Simulation summary

1. MnNi₂P₂Sc (space group Pmc2₁), (010) surface, 13.7 Å thick layer: PBE electron work function 2.72 eV
2. MoO₆W (space group Pmn2₁): PBE (remark: doubtful: it includes the strain energy of another functional's geometry) E_form -2.01 eV atom⁻¹
3. L10 NiPd: PBEsol net magnetic moment μ 0.54 Bohr magnetons per atom
4. Mo₄SSeTe₆, neutral Te on the Mo site (Te_Mo) (next to 2 Mo, 1 Se and 5 Te) in a sheet, supercell size: 24 atoms, reference: pure elements: PBEsol formation energy E_f 2.81 eV
5. CTi (space group R-3m), neutral C-site vacancy (V_C), (111) biaxial strain ε = +3%, 32-atom cell, C-rich limit: vdW-DF (remark: doubtful: it includes the strain energy of another functional's geometry) formation energy E_f 1.11 eV
6. nevskite (BiSe) (space group P-3m1), Pb substituting for Bi (site 1 of 3), 1 in 18: r2SCAN+rVV10 (remark: doubtful: the moment doesn't fit the electron count, so bands are partly filled on this k-mesh) net spin magnetisation per cell 0.556 μB, maximum local spin moment 0.066 μB
7. BrClCsIPb (space group Pmmm): PBEsol+D3 calculated band-gap energy 1.22 eV
8. AlB2-type B₂Y (space group P6/mmm), La at the Y position (La_Y), on 1 of 8 sublattice sites: PET-MAD-S 1.6 (machine-learned potential) energy of substitution 1.33 eV